DFT results

Crystal  Symmetry  Functional  Remark  Energy of mixing from Cs2Pd3Se4 and Cs2Pt3Se4 in the Fmmm structure [meV/atom]
Cs$_2$Pd$_2$PtSe$_4$  Fmmm  MS2  doubtful: it includes the strain energy of another functional's geometry  -2.758